Task: estimate the r2SCAN meta-GGA result for Na3LiCd4Al4P8 in P1.
Answer: magnetic moment per atom 0.00 μB/atom

Q: What does r2SCAN+rVV10 give for α-PbO in P4/nmm?
A: The magnetic moment per atom is 0.00 μB/atom.

Task: estimate the r2SCAN meta-GGA result for platinum manganese in Pnma.
Answer: magnetic moment per atom 0.00 μB/atom

Q: What does HSE06 hybrid DFT give for Sr₃LaB₃O₉ in R3̄?
A: The magnetic moment per atom is 0.00 μB/atom.

Q: What does r2SCAN meta-GGA give for Ti₃₁YC₃₂ in Pm3̄m?
A: The magnetic moment per atom is 0.00 μB/atom.

Q: What does r2SCAN meta-GGA give for Sc₆C₃Sb₂HF in P3m1?
A: The magnetic moment per atom is 0.00 μB/atom.

Task: estimate the r2SCAN meta-GGA result for Ir₂RuB₂ in P6₃/mmc.
Answer: magnetic moment per atom 0.00 μB/atom

Task: estimate the r2SCAN+rVV10 result for ThSrSbS in P4/nmm.
Answer: magnetic moment per atom 0.00 μB/atom